Computed values

We ran ωB97M-V/C-PCM//B3LYP-D4 on the aqueous-phase hydrolysis of the Y-O linkage by water in the Y(OH)2(H2O)-OY(OH)2(H2O) cluster representing Y2O3 (3 further explicit waters, in pure water, hydrolysis) (remark: this method missed its lab check; includes the metal's uptake of water; the metal may hold too few waters; forms with a further bridge, which can be much lower, were left out) and found that its G(reactant complex) − G(separated reactants) at 25 °C is -64.5 kJ/mol and its ΔGPC relative to isolated reactants (T = 25 °C) is -20.3 kJ/mol.
When Ga–N bond cleavage in Ga(OH)2(H2O)-NHGa(OH)2(H2O) (a cluster model of GaN) by OH⁻ in aqueous solution (3 further explicit waters, etchant at 1 mol/L, hydrolysis) is calculated with PBE0-D3(BJ)/SMD//B3LYP-D4 (remark: this method missed its lab check; includes the metal's uptake of water; the metal may hold too few waters; forms with a further bridge, which can be much lower, were left out), the G(reactant complex) − G(separated reactants) at 25 °C is -54.1 kJ/mol, the transition-state Gibbs energy with respect to the separated reactants (Ga–N scission, 25 °C) is 11.5 kJ/mol and the ΔGPC relative to isolated reactants (T = 25 °C) is -58.6 kJ/mol.
We ran r2SCAN-D4/SMD//B3LYP-D4 on aqueous Si–O hydrolysis (cluster: Si(OSiH3)F2-OSiH3, model for: SiO2, reagent: H2O, assisting species: NH3) (3 further explicit waters, etchant at 1 mol/L, associative path) (remark: this method missed its lab check) and found that its G(reactant complex) − G(separated reactants) at 25 °C is 26.8 kJ/mol, its activation free energy ΔG‡ from the isolated reactants to TS1 at 25 °C (H transfer with formation of the Si-O bond) is 35.9 kJ/mol, its Gibbs energy of the addition intermediate at 25 °C measured from the isolated reactants is -19.9 kJ/mol, its Gibbs energy of the Si–O cleavage transition state (TS2) at 25 °C measured from the reactants at infinite separation is 32.0 kJ/mol and its ΔGPC relative to isolated reactants (T = 25 °C) is -14.1 kJ/mol.
We ran r2SCAN-D4/SMD//B3LYP-D4 on the aqueous cleavage of the Si-O bond of Si(OSi(OH)3)2F-OSi(OH)3 (a cluster model of SiO2) by HF (3 further explicit waters, etchant at 1 mol/L, associative path) (remark: this method missed its lab check) and found that its G(reactant complex) − G(separated reactants) at 25 °C is -1.0 kJ/mol, its activation free energy ΔG‡ from the isolated reactants to TS1 at 25 °C (H transfer with formation of the Si-F bond) is 46.2 kJ/mol, its free energy of intermediate 1 (adduct) at 25 °C with respect to the separated reactants is 29.6 kJ/mol, its G(TS2) − G(separated reactants) for H transfer at 25 °C is 38.3 kJ/mol, its G(INT2, adduct) − G(separated reactants) at 25 °C is 35.4 kJ/mol and its G(TS3, Si-O breaking) − ΣG(isolated reactants) at 25 °C is 37.6 kJ/mol.
When the aqueous oxidation of the Si-Si bond of SiH2(OH)-SiH2PH2 (a cluster model of phosphorus-doped silicon) by peracetic acid (3 further explicit waters, etchant at 1 mol/L, multistep oxidation) is calculated with ωB97M-V/C-PCM//B3LYP-D4 (remark: this method missed its lab check), the G(reactant complex) − G(separated reactants) at 25 °C is 20.3 kJ/mol, the Gibbs energy of the addition intermediate at 25 °C measured from the isolated reactants is 82.0 kJ/mol, the ΔG‡ of TS2 measured from the separated reactants at 25 °C (Si–O formation with Si–Si and O–O scission) is 92.0 kJ/mol and the ΔGPC relative to isolated reactants (T = 25 °C) is -523.6 kJ/mol.
We ran DLPNO-CCSD(T)/CBS//B3LYP-D4 plus ωB97M-V/SMD solvation on Si–Ge bond cleavage in SiH3-GeH3 (a cluster model of SiGe) by HF2⁻ in aqueous solution (3 further explicit waters, etchant at 1 mol/L, associative path) (remark: this method missed its lab check) and found that its G(reactant complex) − G(separated reactants) at 25 °C is 31.1 kJ/mol, its free energy of the Si–F bond-forming transition state TS1 relative to the isolated reactants at 25 °C is 63.4 kJ/mol, its free energy of intermediate 1 (adduct) at 25 °C with respect to the separated reactants is 55.2 kJ/mol, its ΔG of the second intermediate vs. separated reactants (bond broken, new group bound to the center, 25 °C) is 69.4 kJ/mol, its free energy at 25 °C of the third activated complex (2 hydrogen transfers) with the separated reactants taken as zero is 86.4 kJ/mol and its ΔGPC relative to isolated reactants (T = 25 °C) is -58.6 kJ/mol.
When the aqueous cleavage of the Si-N bond of Si(OH)2-NH in the ring Si(OH)2NH(SiH2NH) (a cluster model of silicon nitride) by water (3 further explicit waters, in pure water, associative path) is calculated with PBE0-D3(BJ)/SMD//B3LYP-D4 (remark: this method missed its lab check), the G(reactant complex) − G(separated reactants) at 25 °C is 7.5 kJ/mol, the free energy of the Si–O bond-forming transition state TS1 relative to the isolated reactants at 25 °C is 43.3 kJ/mol, the Gibbs energy of the addition intermediate at 25 °C measured from the isolated reactants is 30.2 kJ/mol and the ΔGPC relative to isolated reactants (T = 25 °C) is -94.1 kJ/mol.
When the aqueous cleavage of the Si-Si bond of Si(SiH3)(OH)2-SiH3 (a cluster model of silicon) by F⁻ (3 further explicit waters, etchant at 1 mol/L, associative path) is calculated with DLPNO-CCSD(T)/CBS//B3LYP-D4 plus ωB97M-V/SMD solvation (remark: this method missed its lab check), the G(reactant complex) − G(separated reactants) at 25 °C is 20.1 kJ/mol, the free energy of the Si–F bond-forming transition state TS1 relative to the isolated reactants at 25 °C is 47.7 kJ/mol, the free energy of intermediate 1 (adduct) at 25 °C with respect to the separated reactants is 32.2 kJ/mol, the Gibbs free energy of TS2 (Si–Si bond cleavage) relative to the separated reactants at 25 °C is 50.5 kJ/mol, the ΔG of the second intermediate vs. separated reactants (bond broken, new group bound to the center, 25 °C) is 28.9 kJ/mol and the free energy of the third activated complex (H transfer) relative to the sum of the individual reactant free energies at 25 °C is 31.3 kJ/mol.